Computed values

* hexagonal Hg₂NaO₂I in P6₂22: HSE06 computed energy band gap 2.55 eV
* B1 zirconium(III) nitride: r²SCAN+rVV10 energy width ΔE of the transparent range above the lowest plasmon resonance 0.32 eV, width of the photon-energy range with indefinite permittivity 0.00 eV, chroma C* 8, perceptual lightness L* 97, CIELAB red–green component -2, colour coordinate b* 8
* Ca5As6P2 in C2/m: r2SCAN magnetization M 0.00 μ_B/atom
* LiCuZrS3 in P21/m: HSE06 computed minimum direct band gap 1.64 eV
* K3BC2N2 in Imm2: r2SCAN electronic contribution to the dielectric constant 3.49
* triclinic NbMoO₆H in P1: r²SCAN, static, by perturbation theory static powder SHG coefficient 23.53 pm/V, static second-harmonic d coefficient for like polarizations in the most favorable direction 40.46 pm/V
* rhombohedral Y₂P in R3̄m: r2SCAN bulk resistivity at room temperature 37.9 uOhm cm
* monoclinic barium bismuth oxide in C2/m: HSE06 computed minimum direct band gap 1.78 eV
* MgNiGe2 in Pbam: r2SCAN computed energy band gap 0.00 eV
* tetragonal PbYb₂H₂ in I4/mmm: r2SCAN average volume per atom 18.1 Å^3/atom
* LuOI in P4/ncc: r²SCAN+rVV10 computed energy band gap 3.64 eV
* monoclinic NbLi₂NaSe₄ in C2: QSGW computed energy band gap 2.58 eV